Calculated properties

Formula & Space group & Theory & Remark & Mean electronic relative permittivity & Long-wavelength refractive index (mean over directions) \\
\hline
AlPd2Zr2Sb & I-42d & PBEsol & doubtful & 21.28 & 4.613 \\
AlCuSTe & I2_12_12_1 & r²SCAN & doubtful & 7.404 & 2.721 \\